r2SCAN+rVV10 run on SiMnSe4 [C2/m], +1% biaxial strain in the (100) plane finished: magnetic moment = 0.49 μ_B/atom
r2SCAN run on NbCo₄Pt [No. 216] (remark: doubtful) finished: Hill-averaged Poisson ratio = 0.337, v_L (polycrystal) = 5.374 km s⁻¹, transverse sound velocity v_t of the polycrystalline aggregate = 2.666 km s⁻¹, elastic Debye temperature θ_D = 383.0 K
PBEsol run on In₂B₃N₅ [No. 119] (remark: doubtful: the cell is unstable against strain in DFT) finished: C11 = 474.4 GPa, C12 = 75.30 GPa, C13 = 157.9 GPa, C33 = 495.6 GPa, C44 = -122.3 GPa
mBJ run on Ba4GaTaO8 [Cmmm] (remark: doubtful) finished: m_h* (harmonic average over directions) = 2.132 mₑ